Computed values

calcium oxide CaO [P63/mmc], (0001) face, 9.5 Å thick film by HSE06+BSE => ground-state direct-exciton binding energy 1.014 eV, lowest bright exciton energy 3.424 eV
GeTe [P3m1], sheet, 2 layers by HSE06+BSE => ground-state direct-exciton binding energy 0.370 eV, lowest bright exciton energy 1.604 eV
Sr2CaAs2O8 [R-3m] by G0W0+BSE => ground-state direct-exciton binding energy 0.739 eV, lowest bright exciton energy 6.400 eV, refractive index at λ = 589 nm from the Bethe–Salpeter equation 1.810
potassium manganese hydride K2MnH6 [Fm-3m] by HSE06+BSE => ground-state direct-exciton binding energy 3.171 eV, lowest bright exciton energy 1.587 eV
rutile-type ZrO2 [P42/mnm] by G0W0+BSE => ground-state direct-exciton binding energy 0.495 eV, refractive index at λ = 589 nm from the Bethe–Salpeter equation 2.170 [experiment: ZrO2 (phase not stated): refractive index 2.17]
ZrSiO4 [Pmn21] by HSE06+BSE => ground-state direct-exciton binding energy 0.672 eV, lowest bright exciton energy 3.909 eV, refractive index at λ = 589 nm from the Bethe–Salpeter equation 2.030 [experiment: ZrSiO4 (zircon, I41/amd): refractive index 1.92 (at 589 nm, 293 K)]
lithium gold sulfide LiAuS2 [C2/m], (100) face, 6.7 Å thick film by HSE06+BSE => ground-state direct-exciton binding energy 0.850 eV, lowest bright exciton energy 1.796 eV
HfSiO4 [I41/amd] by HSE06+BSE => ground-state direct-exciton binding energy 1.016 eV, lowest bright exciton energy 6.631 eV, refractive index at λ = 589 nm from the Bethe–Salpeter equation 1.985
AgAlSeSO8 [Cm] by HSE06+BSE => ground-state direct-exciton binding energy 1.706 eV, refractive index at λ = 589 nm from the Bethe–Salpeter equation 1.704
karrooite (MgTi2O5) by HSE06+BSE => ground-state direct-exciton binding energy 0.585 eV, lowest bright exciton energy 4.053 eV, refractive index at λ = 589 nm from the Bethe–Salpeter equation 2.315 [experiment: refractive index 2.23 (at 589 nm, greatest principal value)]
Rb2PdH2 [I4/mmm], (001) surface, 12.7 Å film by HSE06+BSE => ground-state direct-exciton binding energy 0.643 eV, lowest bright exciton energy 1.151 eV
Cs2MgZnTl2F8 [Amm2] by HSE06+BSE => ground-state direct-exciton binding energy 1.061 eV, lowest bright exciton energy 4.595 eV, refractive index at λ = 589 nm from the Bethe–Salpeter equation 1.802